Simulation summary

1. interfacial As-vacancy–2H complex at the Al₂O₃/GaAs(001) interface with As termination, 0.7 Å into the GaAs from interface 1, the upper As-terminated (001) face of GaAs against Al2O3: hybrid DFT (HSE06) (remark: one site in one model; shallow levels aren't counted) charge state with minimum formation energy at the GaAs VBM 1 e, equilibrium charge state with E_F at the conduction band edge of GaAs -1 e